According to r2SCAN meta-GGA, a neutral Ni-site vacancy in Zr4NiSn (P4/mcc) (24-atom cell, from the pure elements) has a defect formation energy of 2.0 eV.
At the r2SCAN meta-GGA level, a neutral Sb vacancy (site 1 of 2) in Sn2Sb2Te5 (Cm) (36-atom cell, from the pure elements) (remark: doubtful: it includes the strain energy of another functional's geometry) shows a defect formation energy of 0.6 eV.
At the r2SCAN+rVV10 level, a neutral O interstitial in SrCaGa4O8 (Imm2) (28-atom cell, from the pure elements) (remark: doubtful: it includes the strain energy of another functional's geometry) shows a defect formation energy of 1.0 eV.
At the DFT (PBEsol) level, a neutral Cr vacancy in CrAu5 (Cmmm) (24-atom cell, Au-rich) shows a defect formation energy of 0.5 eV.
At the r2SCAN meta-GGA level, a neutral Ni-site vacancy (next to 11 Al and 1 Ni) in Ni3Al8 (C2/m) (33-atom cell, Al-rich) (remark: doubtful: it includes the strain energy of another functional's geometry) shows a defect formation energy of 0.7 eV.
According to r2SCAN meta-GGA, a neutral Ba-site vacancy in BaPd2SnSb (P4/nmm) (30-atom cell, from the pure elements) has a defect formation energy of 4.0 eV.
According to DFT (PBEsol), a neutral Pt-on-Fe antisite in FePt4Ni3 (I4/mmm) (32-atom cell, from the pure elements) has a defect formation energy of 0.8 eV.
At the HSE06 hybrid DFT level, a neutral Al-site vacancy (site 1 of 3) in InGa3Al3N7 (R3m) (42-atom cell, from the pure elements) (remark: doubtful: it includes the strain energy of another functional's geometry) shows a defect formation energy of 9.3 eV.
According to PET-OMat-S (machine-learned potential), a neutral Ti-on-Zr antisite (site 3 of 4) in Zr5Ti3N4 (Pmm2) (36-atom cell, from the pure elements) has a defect formation energy of -0.1 eV.
According to r2SCAN meta-GGA, a neutral B-site vacancy (9-fold site) in W3CoB3 (Cmcm) (42-atom cell, from the pure elements) has a defect formation energy of 1.4 eV.
At the AM05 level, a neutral Sb-on-Bi antisite (site 1 of 2) in GeBiSbTe4 (P2) (28-atom cell, from the pure elements) (remark: doubtful: it includes the strain energy of another functional's geometry) shows a defect formation energy of 0.2 eV.
At the rev-vdW-DF2 level, a neutral Pt-on-Mg antisite in MgPt2In (I4/mmm) (32-atom cell, from the pure elements) shows a defect formation energy of 0.9 eV.
At the MS-PBEl level, neutral B at an interstitial site in Pd5In (R32) (24-atom cell, Pd-rich) (remark: doubtful: it includes the strain energy of another functional's geometry) shows a defect formation energy of -0.2 eV.
According to vdW-DF2, a neutral Ga-site vacancy (12-fold site) in UFeGa5 (P4/mmm) (28-atom cell, from the pure elements) (remark: doubtful: it includes the strain energy of another functional's geometry) has a defect formation energy of 0.8 eV.
At the r2SCAN meta-GGA level, a neutral Au interstitial in YAu2Si2 (I4/mmm) (25-atom cell, from the pure elements) shows a defect formation energy of 2.4 eV.
At the r2SCAN+D3(BJ)-ATM level, neutral Li at an interstitial site in MgCd7Se6Te2 (C2) (32-atom cell, from the pure elements) (remark: doubtful: it includes the strain energy of another functional's geometry) shows a defect formation energy of -0.1 eV.
At the DFT-LDA level, a neutral Ga-site vacancy (site 5 of 5) in Ga5P4Sb (Cm) (30-atom cell, from the pure elements) (remark: doubtful: it includes the strain energy of another functional's geometry) shows a defect formation energy of 4.0 eV.
At the r2SCAN meta-GGA level, a neutral Cr-on-Ti antisite in TiCr2Mn (F-43m) (32-atom cell, from the pure elements) shows a defect formation energy of 0.3 eV.
According to SOGGA, neutral O at an interstitial site in SrPdAg4 (F-43m) (24-atom cell, from the pure elements) (remark: doubtful: it includes the strain energy of another functional's geometry) has a defect formation energy of -1.7 eV.
According to SevenNet-0 (machine-learned potential), a neutral H-site vacancy (site 2 of 3) in Rb4KH5 (R-3m) (40-atom cell, from the pure elements) has a defect formation energy of 0.3 eV.
At the r2SCAN meta-GGA level, a neutral Ta-site vacancy (site 1 of 3) in Ta5Mo (P4/mmm) (24-atom cell, Mo-rich) shows a defect formation energy of 3.2 eV.
According to SevenNet-0 (machine-learned potential), a neutral S interstitial in Cd4SSe3 (Pm) (32-atom cell, from the pure elements) has a defect formation energy of 1.1 eV.
According to DFT (PBEsol), a neutral Mg-site vacancy (next to 10 Mg and 2 Nb) in Mg14NbCu (P-6m2) (48-atom cell, from the pure elements) has a defect formation energy of 1.6 eV.
At the r2SCAN meta-GGA level, a neutral Se vacancy (5-fold site) in Ca6ZrSe8 (Fm-3m) (30-atom cell, from the pure elements) shows a defect formation energy of 4.8 eV.
At the DFT-LDA level, a neutral Al interstitial in In5Al2P4Sb3 (Cm) (42-atom cell, from the pure elements) (remark: doubtful: it includes the strain energy of another functional's geometry) shows a defect formation energy of 1.9 eV.
At the DFT (PBEsol) level, a neutral Sb-on-In antisite (site 6 of 6) in In6GaP6Sb (Cm) (42-atom cell, from the pure elements) (remark: doubtful: it relaxed to a cell whose proportions differ from the given one's by over 8%) shows a defect formation energy of 2.0 eV.
At the vdW-DF2 level, a neutral Cu-site vacancy in a sheet of Cu2SnCl6 (36-atom cell, from the pure elements) (remark: doubtful: it includes the strain energy of another functional's geometry) shows a defect formation energy of 0.7 eV.
According to DFT (PBEsol), a neutral Rb-site vacancy in RbZn4As3 (P4/mmm) (32-atom cell, from the pure elements) has a defect formation energy of 2.0 eV.
According to HSE06 hybrid DFT, a neutral Sb vacancy (5-fold site) in Sr2MgPd4Sb3 (P-4m2) (30-atom cell, from the pure elements) (remark: doubtful: it includes the strain energy of another functional's geometry) has a defect formation energy of 2.6 eV.
At the DFT (PBEsol) level, neutral Cu at an interstitial site in Cd2HgSe3 (Cm) (30-atom cell, from the pure elements) (remark: doubtful: it relaxed to a cell whose proportions differ from the given one's by over 8%) shows a defect formation energy of 1.4 eV.
At the MS0 level, a neutral S-on-Pd antisite in PdSnS (Pca21) (24-atom cell, from the pure elements) (remark: doubtful: it includes the strain energy of another functional's geometry) shows a defect formation energy of 1.4 eV.
According to PET-OMat-S (machine-learned potential), a neutral Zn interstitial in ZnCr2Te4 (Fd-3m) (28-atom cell, from the pure elements) has a defect formation energy of 1.0 eV.